Calculated properties

crystal; space group; case; theory; result
RuSeS; P213; -; DFT (r2SCAN); highest polar LO phonon frequency 382 cm-1
MgAs4; P41212; at 300 K; DFT (r2SCAN); "phonon thermal conductivity in the a direction inside one 100 nm grain 2.1 W/(m·K); lattice thermal conductivity along the b axis within a single 100 nm grain 2.1 W/(m·K); κL along c in a single 100 nm grain 1.7 W/(m·K)"